Simulation summary

Formula, Space group, Case, Theory, Result
orthorhombic Pd1 Ta4, Fmmm, -, MACE-MPA-0 (machine-learned potential), isotropic shear modulus μ (Hill approximation) 55.04 GPa; Young's modulus E in the Hill approximation 151.2 GPa; isotropic Poisson ratio (VRH) 0.374; polycrystalline P-wave velocity 4.167 km/s; vt (polycrystal) 1.872 km/s; elastic-constant Debye temperature TD 241.9 K
tetragonal Al1 Hf2 O6 Rb1, P4/mmm, -, PBEsol, isotropic shear modulus μ (Hill approximation) 86.21 GPa; Young's modulus E in the Hill approximation 219.1 GPa; elastic constant C11 332.6 GPa; elastic constant C12 93.87 GPa; elastic constant C13 46.56 GPa
monoclinic I1 Se2, C2/m, -, PET-OMat-S+D3(BJ) (machine-learned potential), isotropic shear modulus μ (Hill approximation) 9.46 GPa; Young's modulus E in the Hill approximation 24.33 GPa; isotropic Poisson ratio (VRH) 0.286
Ba2HfO4, I4/mmm, at 15 GPa, r2SCAN, isotropic shear modulus μ (Hill approximation) 65.74 GPa; Young's modulus E in the Hill approximation 176.9 GPa; elastic constant C11 363.0 GPa; elastic constant C12 104.6 GPa; elastic constant C13 113.5 GPa; elastic constant C44 30.98 GPa